Computed values

r2SCAN meta-GGA run on La2CuIrO6 in P21/c finished: dNN(Cu–O) = 1.98 Å, dNN(Ir–O) = 2.01 Å, dNN(La–O) = 2.41 Å
r2SCAN meta-GGA run on VCo3 in Pm-3m finished: V 3d PDOS at EF (states/eV/V atom) = 0.21, Co 3d PDOS at EF (states/eV/Co atom) = 0.76
r2SCAN meta-GGA run on ScZnAl in Immm finished: wavelength of the dip in reflectivity = 440 nm, reflectivity at the dip = 38 %
r2SCAN+rVV10 run on Ag2(NH3)4SO4 in P-421c finished: principal EFG component Vzz at the Ag site = -26.0 ×10²¹ V/m², (Vxx − Vyy)/Vzz at the Ag site = 0.05, principal EFG component Vzz at the O site = 13.2 ×10²¹ V/m², (Vxx − Vyy)/Vzz at the O site = 0.03, modulus of the oxygen nuclear quadrupole coupling e²Qq/h = 8.16 MHz, position of the highest-frequency peak in the oxygen NQR spectrum = 2.45 MHz
r2SCAN+U run on CoFe2V3(PO4)6 in P1 finished: elastic constant C45 = -12.4 GPa, elastic constant C46 = -1.4 GPa, elastic constant C56 = 6.0 GPa
r2SCAN+rVV10 run on Cs2AgAuCl6 in Fm-3m finished: interband contribution to ε2 at 0.5 eV = 17, interband contribution to ε2 at 0.75 eV = 3.8, interband contribution to ε2 at 1 eV = 1.1, interband contribution to ε2 at 1.25 eV = 2.6, interband contribution to ε2 at 1.5 eV = 2.0, interband contribution to ε2 at 2 eV = 1.4
r2SCAN+U run on Ca2Cu(PO4)2 in C2/m finished: volume = 12.8 Å³ per atom
HSE06 hybrid DFT run on HfZrSi2 in P21/m finished: calculated band gap with SOC = 0.00 eV
r2SCAN meta-GGA run on KCoVS3 in P21/m finished: Co 3d PDOS at EF (states/eV/Co atom) = 0.25, V 3d PDOS at EF (states/eV/V atom) = 0.29, S 3p PDOS at EF (states/eV/S atom) = 0.056
r2SCAN meta-GGA run on LaYPtAu in Amm2 finished: elastic constant C11 = 121 GPa, elastic constant C12 = 71.2 GPa, elastic constant C13 = 81.1 GPa, elastic constant C22 = 106 GPa, elastic constant C23 = 67.7 GPa, elastic constant C33 = 141 GPa
r2SCAN+U run on YVO3 in Imma finished: principal EFG component Vzz at the Y site = -10.5 ×10²¹ V/m², (Vxx − Vyy)/Vzz at the Y site = 0.61, principal EFG component Vzz at the V site = -5.73 ×10²¹ V/m², (Vxx − Vyy)/Vzz at the V site = 0.70, modulus of the vanadium nuclear quadrupole coupling e²Qq/h = 7.20 MHz, position of the highest-frequency peak in the vanadium NQR spectrum = 1.46 MHz
r2SCAN meta-GGA run on CaScS2F in P4/nmm finished: formation enthalpy = -2.80 eV per atom